Simulation summary

## m-ZrO2, Ni substitutional on Zr (Ni_Zr), charge -1, spin 1/2, about C1 symmetry, nucleus: Zr with 7 O at 2.05 to 2.30 Å, 3.8 Å from the atom with the most spin
r2SCAN on HSE06 geometries results
remark: not checked against measurements
quadrupole coupling eQVzz/h of ⁹¹Zr: -27.4 MHz

## ZrHfO4 in Pc, Y substitutional on Zr (Y_Zr), polar orthorhombic phase, Hf and Zr in alternate (001) planes, charge +1, spin 1, about C1 symmetry, nucleus: Zr with 7 O at 2.08 to 2.19 Å, 2.13 Å from the atom with the most spin
r2SCAN on HSE06 geometries results
remark: a lower, rearranged state exists
quadrupole coupling eQVzz/h of ⁹¹Zr: 9.88 MHz
net spin on the atom (in its Voronoi cell): -0.022 electrons